First-principles data

When Ti on W's site in 2H-WS2 (space group P63/mmc) (2H polytype, at the measured lattice, charge -2, atom: W with 6 S at 2.40 Å, 3.2 Å from the defect) is calculated with HSE06 ΔSCF on r2SCAN geometries (remark: such values missed their lab check, which had only other elements), the core-level W 4f binding-energy shift (relative to the perfect crystal) is -1.08 eV.

When a Si atom (bonded to 1 O at 1.61 Å, 1 Cl at 2.26 Å and 2 Si at 2.39 to 2.40 Å; bonded to the added Cl; 1.5 Å into the Si from the interface) at a regular Si-Si bond with added Cl (charge +1; 1.5 Å into the Si from the interface) in a stack of SiO2 on Si(001) (model 2) is calculated with HSE06 ΔSCF (remark: atoms' shifts narrowly missed their lab check; one small model of the interface; the named bond stays whole, and another breaks; the frozen core made Si's shifts 12% too large in test molecules), the core-level Si 2p binding-energy shift (relative to the mean line inside the Si without the defect) is 2.55 eV.

When the reaction O-H* + Ir(MeCp)(chd) → O-Ir(chd)* + MeCpH (first ligand exchange; chd = 1,3-cyclohexadiene) on silanol-terminated SiO2(101) in the α-cristobalite structure, α_OH = 4.9 OH/nm² (single silanols only) (lateral cell area of 1.63 nm²) is calculated with transition-state theory on ωB97M-V//r2SCAN+rVV10 (remark: r2SCAN+rVV10 missed its lab check on barriers; the products lie above the transition state), the log10 of the rate constant of crossing the barrier in s⁻¹ (from the adsorbed state, 100 °C) is -11.0, the log10 of the rate constant of crossing the barrier in s⁻¹ (from the adsorbed state, 200 °C) is -6.1, the log10 of the rate constant of crossing the barrier in s⁻¹ (from the adsorbed state, 300 °C) is -2.9 and the log10 of the rate constant of crossing the barrier in s⁻¹ (from the adsorbed state, 400 °C) is -0.7.

When an undercoordinated Si atom with a dangling bond and bonds to one O and two Si near the dielectric-semiconductor interface in model 2 of the HfO2/SiO2/Si(001) stack (at a depth of 0.6 Å in Si, measured from interface 1 between its upper (001) face and SiO2) is calculated with TASK (remark: one site in one model; one charge is only metastable; the same calculation in HSE06 failed its lab check), the transition level above valence band of Si (+1/0) is -0.15 eV.